Computed values

Task: estimate the r²SCAN result for eta-Cu$_{2}$Ti$_{4}$O(110) (terminated by half a plane of Cu over 2 Ti).
Answer: work function φ 3.7 eV

Task: estimate the r²SCAN with HSE06 band edges result for La on Ca's site in Ca2Ge in Fm-3m (in the growth that favours it most).
Answer: defect formation energy with E$_{F}$ halfway between the VBM and CBM -0.27 eV

Q: What does r²SCAN+rVV10 with HSE06 band edges give for F substituting for Te (F$_\text{Te}$) in SnBa$_{5}$Te$_{6}$ in C2/m (Wyckoff position 8j (0.24, 0.34, 0.74))?
A: The emission linewidth at 300 K for hole capture by the 0 charge state is 0.50 eV.

Task: estimate the r²SCAN result for CuCr2Se4 in Fd-3m.
Answer: Cu–Se nearest-neighbor distance 2.37 Å and Cr–Se nearest-neighbor distance 2.52 Å

Q: What does r²SCAN+U+rVV10 give for InCrSnF6 in P3m1?
A: The exfoliation energy normalised by in-plane area is 22.7 meV/Å^2, the energy cost per atom of exfoliating a layer is 72 meV per atom, the interlayer binding energy without relaxation of the isolated layer is 34.7 meV/Å^2 and the ΔV$_{vac}$ across the monolayer is 1.75 eV.

Task: estimate the r²SCAN result for a neutral Mo vacancy (V$_\text{Mo}$) in Mo$_{4}$GaTe$_{4}$Se$_{4}$ in F$\bar{4}$3m (μ_Mo at the Mo-rich limit).
Answer: energy of formation 2.2 eV

Q: What does r²SCAN give for the dilute limit of Zn doping in IrMn$_{3}$Ge in P2$_{1}$3 (remark: it replaces Mn)?
A: The enthalpy of dissolution per solute atom at saturation is 0.10 eV and the volume change is 0.4 Å³ per solute atom.

Task: estimate the HSE result for N substituting for O neighboring Y substituting for Zr (N$_\text{O}$–Y$_\text{Zr}$) in ZrSiO$_{4}$ in I4$_{1}$/amd (remark: N_O–Y_Zr(+4) may not be converged; the host may rearrange around N_O–Y_Zr(+4); N_O(+5) can rearrange into a lower defect; N_O(+5) may not be converged; the host may rearrange around N_O(+5)).
Answer: binding energy E$_{b}$ for (N$_\text{O}$-Y$_\text{Zr}$)$^{••••}$ from N$_\text{O}^{•••••}$ + Y$_\text{Zr}$′ (energy released on pairing) 1.90 eV

Task: estimate the r²SCAN result for ZrCaO$_{3}$(10$\bar{1}$1) in R$\bar{3}$c (terminated by CaO over O and, on the other side, terminated by O over Zr).
Answer: mean E$_{surf}$ 1.60 J m-2, occupied surface-state level above the bulk VBM 0.44 eV and mean surface stress (f$_{xx}$ + f$_{yy}$)/2 (tension positive) -0.6 N/m

Q: What does r²SCAN give for a neutral Y vacancy in YB6 in Pm-3m (Y-rich)?
A: The unrelaxed E$_{form}$ is 2.47 eV.

Task: estimate the r²SCAN+rVV10 with HSE06 band edges result for Ni substituting for Zn (Ni$_\text{Zn}$) in ZnTe (in the growth regime where the defect forms most readily).
Answer: defect formation energy with E$_{F}$ halfway between the VBM and CBM 0.60 eV

Q: What does DD-RSH-CAM give for K substituting for Ba (K$_\text{Ba}$) in Ba$_{8}$Al$_{10}$O$_{41}$B$_{12}$ in P$\bar{1}$ (2i position, fractional coordinates 0.28, 0.45, 0.86) (remark: further charges may be stable)?
A: The (0/-1) thermodynamic transition level above the valence band edge is 2.93 eV and the (0/-1) thermodynamic transition level below the conduction band edge is 5.71 eV.